Calculated properties

formula; system; method; remark; result
free-standing (100) slab of tetragonal (P42/nmc) HfO2 with 8 cation layers; indexed on a 3.6 × 3.6 × 5.2 Å cell, with 5 H2O taken up on each face per 37 Å² cell; r2SCAN+rVV10; "not checked against measurements; it may have no barrier to the lower form; only metastable"; "change from the bulk in the spacing between cation layers 1 and 2 (counted from the surface, mean of both faces) -10.5 %; change from the bulk in the spacing between cation layers 2 and 3 (counted from the surface, mean of both faces) 7.0 %; change from the bulk in the spacing between cation layers 3 and 4 (counted from the surface, mean of both faces) -1.7 %; change from the bulk in the spacing between cation layers 4 and 5 (counted from the surface, mean of both faces) 1.3 %"
a free-standing (110) film of 6 cation layers cut from tetragonal (P42/nmc) ZrO2; indexed on a 3.6 × 3.6 × 5.2 Å cell, in-plane lattice relaxed, with areas as cut, bare; r2SCAN+rVV10; this method missed its lab check; "change from the bulk in the spacing between cation layers 1 and 2 (counted from the surface, mean of both faces) 3.3 %; change from the bulk in the spacing between cation layers 2 and 3 (counted from the surface, mean of both faces) 1.7 %; change from the bulk in the spacing between cation layers 3 and 4 (counted from the surface, mean of both faces) 1.2 %"
m-Hf0.5Zr0.5O2 (110) slab in vacuum (P21/c, 8 cation layers); Hf and Zr in alternate planes, at +1.5% biaxial strain, bare; r2SCAN+rVV10; this method missed its lab check; "change from the bulk in the spacing between cation layers 1 and 2 (counted from the face with the higher vacuum level) -17.9 %; change from the bulk in the spacing between cation layers 2 and 3 (counted from the face with the higher vacuum level) 7.8 %; change from the bulk in the spacing between cation layers 3 and 4 (counted from the face with the higher vacuum level) -5.8 %; change from the bulk in the spacing between cation layers 4 and 5 (counted from the face with the higher vacuum level) 3.2 %; change from the bulk in the spacing between cation layers 5 and 6 (counted from the face with the higher vacuum level) -5.8 %; change from the bulk in the spacing between cation layers 6 and 7 (counted from the face with the higher vacuum level) 7.5 %"